{"formula": "the first intermediate in the aqueous oxidation of the Ge-Si bond of GeH(OH)2-SiH3 (a cluster model of SiGe) by H2O2 with F⁻", "case": "3 further explicit waters, etchant at 1 mol/L, its parts already together, multistep oxidation; at this point: with the bond whole", "xc": "B3LYP-D4/C-PCM", "Ge-Si distance (bond to the leaving group) [Å]": 2.745}
{"formula": "first intermediate in the aqueous oxidation of the Ge-Si bond of Ge(OH)3-SiH3 (a cluster model of SiGe) by H2O2 with HCl", "case": "3 further explicit waters, etchant at 1 mol/L, its parts already together, multistep oxidation; at this point: with the bond broken and nothing in its place", "xc": "B3LYP-D4/C-PCM", "Ge-Si distance (bond to the leaving group) [Å]": 4.595}
{"formula": "second transition state of Ge-Si bond rupture in the wet etching of SiGe by aqueous OH⁻ (cluster model Ge(SiH3)(OH)2-SiH3)", "case": "no further explicit waters, etchant at 1 mol/L, associative path; at this point: Ge-Si breaks", "xc": "B3LYP-D4/C-PCM", "Ge-Si distance (bond to the leaving group) [Å]": 3.669, "magnitude of the imaginary frequency [cm-1]": 45}
{"formula": "transition state for acid hydrolysis of the Ge-Si bond of GeH2(OH)-SiH3 (a SiGe cluster model) by H3O⁺ in water", "case": "3 further explicit waters, etchant at 1 mol/L, direct path with no adduct; at this point: Ge-O forms, Ge-Si breaks and 4 H transfers", "xc": "B3LYP-D4/C-PCM", "Ge-Si distance (bond to the leaving group) [Å]": 3.017, "magnitude of the imaginary frequency [cm-1]": 1152, "Ge-O distance (forming bond) [Å]": 1.997, "angle between the forming bond and the bond to the leaving group [degrees]": 174}
{"formula": "third TS in the aqueous-phase cleavage of the Ge-Si bond of GeH2(OH)-SiH3 (a cluster model of SiGe) by OH⁻ anion with N(CH3)4⁺ cation", "case": "3 further explicit waters, etchant at 1 mol/L, its parts already together, associative path; at this point: H transfer", "xc": "B3LYP-D4/C-PCM", "Ge-Si distance (bond to the leaving group) [Å]": 4.192, "magnitude of the imaginary frequency [cm-1]": 1210}
{"formula": "first transition state in the aqueous oxidation of the Ge-Si bond of Ge(OH)3-SiH3 (a cluster model of SiGe) by H2O2 with NH3", "case": "3 further explicit waters, etchant at 1 mol/L, its parts already together, multistep oxidation; at this point: Si-O forms", "xc": "B3LYP-D4/C-PCM", "Ge-Si distance (bond to the leaving group) [Å]": 2.389, "magnitude of the imaginary frequency [cm-1]": 46}
{"formula": "the second intermediate in the aqueous oxidation of the Ge-Si bond of Ge(OH)F2-SiH3 (a cluster model of SiGe) by H2O2", "case": "3 further explicit waters, etchant at 1 mol/L, multistep oxidation; at this point: with the bond broken and nothing in its place", "xc": "B3LYP-D4/C-PCM", "Ge-Si distance (bond to the leaving group) [Å]": 4.532}
{"formula": "intermediate in the aqueous oxidation of the Ge-Si bond of GeH(SiH3)2-SiH3 (a cluster model of SiGe) by ClO⁻", "case": "3 further explicit waters, etchant at 1 mol/L, multistep oxidation; at this point: with the bond whole", "xc": "B3LYP-D4/C-PCM", "Ge-Si distance (bond to the leaving group) [Å]": 2.424}